formula  space group  system  method  remark  result
rhombohedral RuLa2Se  R-3m, rhombohedral  -  LDA  -  energy of formation -0.89 eV/atom
rhombohedral Al2Ga5SbAs6  R3m, rhombohedral  +2% uniaxial strain along [11-20]  HISS+SOC  -  calculated band gap 0.66 eV
tetragonal Zn2RhScLa2  I4/mmm, tetragonal  -  PET-MAD-S 1.6 (machine-learned potential)  -  energy of formation -0.45 eV/atom
hexagonal ZrTe2  P6_3mc, hexagonal  -  rVV10  without LO-TO splitting  top optical phonon 208 cm-1
CsLi2TeI  I4mm  -  r2SCAN  -  volume 34.1 Å³/atom
trigonal SnTiS4  P3m1, trigonal  -3% biaxial strain in the (0001) plane  r²SCAN+D3(BJ)  -  lattice constant a 3.438 Å; lattice constant c 11.94 Å; density 4.005 g/cm³; mean distance to the nearest neighbour 2.467 Å; shortest distance from S to its first shell of neighbours 2.422 Å; longest distance from S to its first shell of neighbours 2.511 Å
tetragonal Rh4ZrMg3  P4/mmm, tetragonal  -  LDA  -  volume 14.8 Å³/atom
tetragonal TiTa3Zr4Ge4  I-42m, tetragonal  -  PET-MAD-S 1.6 (machine-learned potential)  -  elastic constant C11 257.7 GPa; elastic constant C12 43.22 GPa; elastic constant C13 63.93 GPa; elastic constant C33 274.1 GPa; elastic constant C44 65.15 GPa
L12 Pt3Ag  Pm-3m  +1.6% uniaxial strain along [001], other dimensions held  EAM (force field)  without LO-TO splitting  top optical phonon 182 cm-1
trigonal ZrAs2O6F2  P-3m1, trigonal  -  PBEsol  doubtful: it includes the strain energy of another functional's geometry  energy of formation -1.97 eV/atom
trigonal SnSi5C6  P3m1, trigonal  -1.6% biaxial strain in the (0001) plane  r2SCAN  without LO-TO splitting  top optical phonon 960 cm-1
Ba2BiTaO6  C2/m  +2% uniaxial strain along [001]  r2SCAN  -  static permittivity 160.0